Simulation summary

Tl3YO (space group P4/nmm); r2SCAN+rVV10; mass density: 9.96 g/cm3; energy above the lowest-energy combination of other phases: 31 meV atom⁻¹; cohesive energy per atom: 4.22 eV atom⁻¹; N(EF): 0.37 per eV per atom
Hf2Sb3Te (space group Cm); r2SCAN+rVV10; mass density: 9.57 g/cm3; energy above the lowest-energy combination of other phases: 26 meV atom⁻¹; cohesive energy per atom: 4.65 eV atom⁻¹; N(EF): 0.39 per eV per atom
SnTlIF2 (space group Cm); DFT-r2SCAN; mass density: 6.09 g/cm3; energy above the lowest-energy combination of other phases: 42 meV atom⁻¹; cohesive energy per atom: 3.37 eV atom⁻¹
YLiSi (space group P-6m2); DFT-r2SCAN; mass density: 3.47 g/cm3; energy above the lowest-energy combination of other phases: 62 meV atom⁻¹; cohesive energy per atom: 4.06 eV atom⁻¹; N(EF): 0.20 per eV per atom
NbICl4 (space group I4); r2SCAN+rVV10; mass density: 3.13 g/cm3; energy above the lowest-energy combination of other phases: 56 meV atom⁻¹; cohesive energy per atom: 3.56 eV atom⁻¹
Be2LiH3I2 (space group P321); vdW-DF-cx; mass density: 3.38 g/cm3; energy above the lowest-energy combination of other phases: 13 meV atom⁻¹
rutile stannic oxide (space group P42/mnm); r2SCAN+rVV10; mass density: 6.95 g/cm3; energy above the lowest-energy combination of other phases: -549 meV atom⁻¹; cohesive energy per atom: 5.01 eV atom⁻¹ [measured: density = 6.99 g/cm³ (cassiterite, pure material), cohesive energy = 4.76 eV per atom (heats of formation)]
CdMgLu (space group P-6m2); r2SCAN+rVV10; mass density: 7.37 g/cm3; cohesive energy per atom: 2.76 eV atom⁻¹; N(EF): 0.661 per eV per atom
cubic rubidium magnesium trifluoride; DFT-r2SCAN; mass density: 4.14 g/cm3; energy above the lowest-energy combination of other phases: -17 meV atom⁻¹; cohesive energy per atom: 4.56 eV atom⁻¹
BiLiSb (space group F-43m); DFT (LDA); mass density: 7.68 g/cm3; N(EF): 0.40 per eV per atom
silicon(IV) sulfide (SiS2) (space group I4/mcm); r2SCAN+D3; mass density: 1.95 g/cm3 [measured: SiS2 (Ibam): density = 2 g/cm³]
PbHg2 (space group P6222); DFT-r2SCAN; mass density: 12.49 g/cm3; cohesive energy per atom: 1.21 eV atom⁻¹; N(EF): 0.41 per eV per atom
Cs5AgCl4 (space group R-3m); DFT-r2SCAN; mass density: 3.37 g/cm3; energy above the lowest-energy combination of other phases: 42 meV atom⁻¹; cohesive energy per atom: 2.90 eV atom⁻¹
cubic perovskite NbSrO3 (space group Pm-3m); DFT-PBE; mass density: 5.66 g/cm3; energy above the lowest-energy combination of other phases: 10 meV atom⁻¹; cohesive energy per atom: 6.42 eV atom⁻¹; N(EF): 0.25 per eV per atom
Be2BaCl6 (space group P1); r2SCAN+rVV10; mass density: 3.02 g/cm3; cohesive energy per atom: 4.11 eV atom⁻¹
Hf3ON2 (space group R-3m); DFT-r2SCAN; mass density: 13.71 g/cm3; energy above the lowest-energy combination of other phases: 147 meV atom⁻¹; cohesive energy per atom: 7.36 eV atom⁻¹; N(EF): 0.03 per eV per atom
Na5NTe (space group P4/mmm); DFT-r2SCAN; mass density: 2.15 g/cm3; energy above the lowest-energy combination of other phases: 204 meV atom⁻¹; cohesive energy per atom: 2.09 eV atom⁻¹; N(EF): 0.03 per eV per atom
cesium nonachlorodibismuthate (Cs3Bi2Cl9) (space group P-3m1); r2SCAN+rVV10; mass density: 4.08 g/cm3; energy above the lowest-energy combination of other phases: -10 meV atom⁻¹; cohesive energy per atom: 3.17 eV atom⁻¹ [measured: Cs3Bi2Cl9 (Pnma): density = 3.848 g/cm³ (298 K)]
Ga2Zr (space group Cmmm); DFT-r2SCAN; mass density: 7.21 g/cm3; energy above the lowest-energy combination of other phases: 25 meV atom⁻¹; N(EF): 0.29 per eV per atom
YTeSe (space group Immm); r2SCAN+rVV10; mass density: 5.93 g/cm3; energy above the lowest-energy combination of other phases: 28 meV atom⁻¹; cohesive energy per atom: 4.85 eV atom⁻¹; N(EF): 0.17 per eV per atom
BaAgTeBr (space group P4/nmm); r2SCAN+rVV10; mass density: 6.23 g/cm3; energy above the lowest-energy combination of other phases: 44 meV atom⁻¹; cohesive energy per atom: 3.83 eV atom⁻¹
GaOs2P (space group P21), NM calculation; DFT-r2SCAN; mass density: 14.11 g/cm3; cohesive energy per atom: 5.75 eV atom⁻¹
tetragonal zircon bismuth orthovanadate; DFT-r2SCAN; mass density: 6.26 g/cm3; energy above the lowest-energy combination of other phases: -61 meV atom⁻¹; cohesive energy per atom: 5.17 eV atom⁻¹ [measured: density = 6.25 g/cm³ (dreyerite, X-ray)]
pašavaite (Pb2Pd3Te2); r2SCAN+rVV10; mass density: 9.93 g/cm3; energy above the lowest-energy combination of other phases: 7 meV atom⁻¹; cohesive energy per atom: 3.91 eV atom⁻¹; N(EF): 0.23 per eV per atom [measured: density = 10.18 g/cm³ (pašavaite, calculated from X-ray cell)]